r²SCAN run on PuMo2Si2C (P4/mmm) finished: nearest neighbours (Mo–C) = 2.10 Å, nearest neighbours (Si–Si) = 2.35 Å, nearest neighbours (Pu–C) = 2.66 Å
r²SCAN run on HfZrNb2Sn2 (I4mm) finished: nearest neighbours (Nb–Nb) = 2.86 Å, nearest neighbours (Hf–Sn) = 2.91 Å, nearest neighbours (Zr–Sn) = 2.91 Å
r²SCAN+U run on Ca2LaMn4AmO12 (Pm) finished: nearest neighbours (Mn–O) = 1.94 Å, nearest neighbours (Am–O) = 2.33 Å, nearest neighbours (Ca–O) = 2.37 Å, nearest neighbours (La–O) = 2.41 Å
r²SCAN+rVV10 run on MgCdSe2 (Cm) finished: nearest neighbours (Mg–Se) = 2.56 Å, nearest neighbours (Cd–Se) = 2.64 Å
r²SCAN run on ZrCo3 (R-3m) finished: nearest neighbours (Co–Co) = 2.38 Å, nearest neighbours (Zr–Co) = 2.77 Å
r²SCAN run on Y2Cu2In (P4/mbm) finished: nearest neighbours (Cu–Cu) = 2.53 Å, nearest neighbours (Y–Cu) = 2.89 Å, nearest neighbours (Cu–In) = 2.99 Å
r²SCAN run on MgGa4 (Imma) finished: nearest neighbours (Ga–Ga) = 2.69 Å, nearest neighbours (Mg–Ga) = 2.84 Å
r²SCAN+rVV10 run on (O2)Zn2F6 (P2/c) finished: nearest neighbours (O–O) = 1.15 Å, nearest neighbours (Zn–F) = 1.86 Å